{"formula": "Ba2PdCu", "sg": "R3m", "xc": "PBEsol", "product of resistivity and electron mean free path, averaged over directions [10⁻¹⁶ Ω m²]": 17.11, "resistivity–mean free path product in the basal plane [10⁻¹⁶ Ω m²]": 16.32, "ρλ along the c-axis [10⁻¹⁶ Ω m²]": 18.95, "Hill-averaged Poisson ratio": 0.328, "vL (polycrystal) [km/s]": 2.345, "isotropic aggregate VS [km/s]": 1.185}
{"formula": "orthorhombic F5GaKRb", "sg": "Pmmm", "xc": "PET-MAD-S 1.6 (machine-learned potential)", "ΔHf [eV/atom]": -3.07}
{"formula": "tetragonal CuRhTa2", "sg": "P4/mmm", "xc": "r2SCAN", "DOS within ~0.2 eV of EF [states/eV per atom]": 0.959, "average electron speed at the Fermi level [10⁵ m/s]": 3.957, "polarization-averaged intraband plasma energy [eV]": 6.191, "free-carrier plasma energy in the ab plane [eV]": 6.441, "c-axis unscreened plasma energy [eV]": 5.659, "product of resistivity and electron mean free path, averaged over directions [10⁻¹⁶ Ω m²]": 6.745}
{"formula": "tetragonal AuNi2Si", "sg": "P4/mmm", "case": "lattice fixed to that of Ni2AuGa", "xc": "SCAN", "remark": "doubtful", "DOS within ~0.2 eV of EF [states/eV per atom]": 0.717, "largest local magnetic moment (spin contribution) [μB]": 0.000}
{"formula": "trigonal S3SeSnW", "sg": "P3m1", "xc": "rVV10", "compression modulus [GPa]": 43}
{"formula": "orthorhombic MoRu3", "sg": "Pmmn", "xc": "PBEsol", "e-ph coupling constant": 0.637, "mean free path of electrons at room temperature [nm]": 3.939}
{"formula": "cubic Cl6Rb2S", "sg": "Fm-3m", "case": "ε_[111] = -0.5%, uniaxial", "xc": "r2SCAN", "remark": "without LO-TO splitting", "ω_max(Γ) [1/cm]": 343}
{"formula": "tetragonal CuIr2Mo", "sg": "I4/mmm", "xc": "r2SCAN", "DOS within ~0.2 eV of EF [states/eV per atom]": 0.482, "average electron speed at the Fermi level [10⁵ m/s]": 5.523, "G_VRH [GPa]": 126.8, "Young's modulus (Voigt–Reuss–Hill average) [GPa]": 333.9, "elastic stiffness coefficient c11 [GPa]": 400.8, "elastic stiffness coefficient c12 [GPa]": 247.1}